Computed values

A Ga atom (bonded to 4 O at 1.84 to 1.86 Å) in low-density a-InGaZnO4 (ρ = 5.53 g/cm³) (defect-free, quenched sample 4) was studied in LAK on r2SCAN geometries (remark: such values missed their lab check; a learned potential made the glass), where its quadrupole coupling C_Q of ⁷¹Ga equals 7.8 MHz.